DFT results

compound & symmetry & case & functional & remark & result \\
\hline
monoclinic Ag$_{2}$CdSnTeS$_{2}$Se & Cm & - & DFT-r2SCAN & doubtful: the gap is so narrow that the bands may be inverted & hole effective mass (harmonic mean over directions) 0.138 m_e \\
Li3AgCu2P2S8 & C2 & - & DFT-r2SCAN & - & hole effective mass (harmonic mean over directions) 0.957 m_e; Ag$_{2}$CuPS$_{4}$–Li$_{2}$CuPS$_{4}$ mixing energy (Aem2 endmembers as reference) 1.933 meV atom⁻¹ \\
rhombohedral MgLa$_{2}$HfO$_{6}$ & R$\bar{3}$ & - & DFT-r2SCAN & - & hole effective mass (harmonic mean over directions) 1.101 m_e \\
monoclinic InAt$_{3}$ & C2/m & - & MS-B86bl & - & hole effective mass (harmonic mean over directions) 1.038 m_e \\
rhombohedral Lu$_{4}$ZrTi$_{3}$O$_{14}$ & R$\bar{3}$m & - & optB88-vdW & doubtful & hole effective mass (harmonic mean over directions) 1.382 m_e \\
orthorhombic Be$_{8}$S$_{7}$O & Imm2 & - & DFT-PBEsol & - & hole effective mass (harmonic mean over directions) 0.725 m_e; frequency of the highest optical mode at Γ in the computed cell 695.4 cm^-1; 50th-percentile optical transition energy 7.340 eV; BeO–BeS mixing energy (P42/mnm endmembers as reference) 96.06 meV atom⁻¹ \\
PtTeSe3S & P1 & - & AK13 & doubtful & hole effective mass (harmonic mean over directions) 0.745 m_e \\
Ca2CdSbBi & Cmc21 & - & DFT-r2SCAN & - & hole effective mass (harmonic mean over directions) 0.138 m_e; Voigt–Reuss–Hill shear modulus 23.17 GPa; polycrystalline Young's modulus (Hill) 57.41 GPa; VRH Poisson's ratio 0.239; v$_{L}$ (polycrystal) 3.445 km s⁻¹ \\
cubic Ca$_{2}$ScTaO$_{6}$ & Fm$\bar{3}$m & - & LDA (VWN) & - & hole effective mass (harmonic mean over directions) 1.260 m_e \\
monoclinic BaSrZr$_{2}$As$_{4}$O$_{16}$ & C2/m & - & DFT-PBEsol & doubtful & hole effective mass (harmonic mean over directions) 3.751 m_e \\
tetragonal Be$_{2}$Zn$_{3}$SSe$_{4}$ & I$\bar{4}$m2 & - & HLE16 & - & hole effective mass (harmonic mean over directions) 0.538 m_e \\
monoclinic Cs$_{4}$PdPtTe$_{4}$ & C2/m & - & BLYP & - & hole effective mass (harmonic mean over directions) 1.349 m_e; Cs$_{2}$PdTe$_{2}$–Cs$_{2}$PtTe$_{2}$ mixing energy (Immm endmembers as reference) 1.491 meV atom⁻¹ \\
Li3VS3Se & R3m & - & TASK & doubtful & hole effective mass (harmonic mean over directions) 2.101 m_e \\
HfTiSnS₆ & Cm, No. 8 & freestanding sheet, N = 2 layers & r2SCAN+D3(BJ) & - & hole effective mass (harmonic mean over directions) 0.437 m_e \\
monoclinic CsAsF$_{4}$ & C2 & - & WC & doubtful & hole effective mass (harmonic mean over directions) 5.834 m_e \\
triclinic Cu$_{2}$ZnSiTe$_{4}$ & P1 & - & DFT-r2SCAN & - & hole effective mass (harmonic mean over directions) 0.214 m_e \\